Computed values

## Pu2Ni2Sn [No. 127], (100) surface plane, t_film = 7.0 Å
HISS results
remark: not the ground state
net magnetic moment μ: 2.13 Bohr magnetons per atom